Calculated properties

Within HSE, Cs₃O₄ [Fdd2] is found to have a largest magnitude of the magnetisation integrated over one O-centred atomic sphere of 0.20 Bohr magnetons. Ge₂IrLaNi [I-4m2] was studied in r²SCAN, where its Ni quadrupolar coupling magnitude equals 16.1 MHz, its frequency of the uppermost Ni NQR line equals 8.05 MHz, its V_zz at the Ge nucleus equals 7.31 ×10²¹ V/m², its asymmetry parameter of the electric field gradient at Ge equals 0.80, its Ge quadrupolar coupling magnitude equals 34.6 MHz and its frequency of the uppermost Ge NQR line equals 5.46 MHz. Cs2SbCl4F2 [P-1] was studied in r2SCAN+rVV10, where its nearest-neighbour Sb–F distance equals 2.03 Å, its nearest-neighbour Sb–Cl distance equals 2.52 Å and its nearest-neighbour Cs–F distance equals 2.99 Å. Within r²SCAN, MgVPt14 [P4/mmm] is found to have a Fermi-level DOS including spin-orbit effects of 1.10 per eV per atom and a cohesive energy with SOC of 5.19 eV per atom. Co₂CuO₇Rb₄ [P-1] was studied in HSE, where its largest magnitude of the magnetisation integrated over one Co-centred atomic sphere equals 2.98 Bohr magnetons, its largest magnitude of the magnetisation integrated over one Cu-centred atomic sphere equals 0.68 Bohr magnetons and its largest magnitude of the magnetisation integrated over one O-centred atomic sphere equals 0.50 Bohr magnetons. CaNiO₃ [R-3c] was studied in r2SCAN+U, where its net magnetic moment μ equals 0.0 μB per atom. Within r²SCAN, AlGa₂Rh₅ [Pbam] is found to have an average atomic basin volume of rhodium from Bader analysis of 16.6 Å³, an average atomic basin volume of gallium from Bader analysis of 10.7 Å³ and an average atomic basin volume of aluminum from Bader analysis of 4.9 Å³. Fe₂O₆Ra₃ [I4/mmm] was studied in r2SCAN+U, where its calculated VBM–CBM gap equals 2.0 eV. Within r²SCAN, Ag₃MgSc₄ [Pmmm] is found to have a CIE L* of 72, an a* coordinate in CIELAB color space of 4, a b* coordinate in CIELAB colour space of 1 and a metric chroma C*_ab of 4. Within HSE, MnO₅Ta [Pnma] is found to have a calculated VBM–CBM gap of 2.9 eV. BGeLa₂Rh₆ [Pmmn] was studied in r²SCAN, where its DOS at the Fermi level equals 0.54 per eV per atom. Within r²SCAN, Fe₅NiRh₆ [Cmmm] is found to have a Fe 3d electron count per atom (filled states) of 6.4, an iron 3d band centre (filled states only, Fermi level at zero) of -3.98 eV, a Ni 3d electron count per atom (filled states) of 8.7, a nickel 3d band centre (filled states only, Fermi level at zero) of -2.09 eV, a Rh 4d electron count per atom (filled states) of 8.4 and a rhodium 4d band centre (filled states only, Fermi level at zero) of -3.14 eV.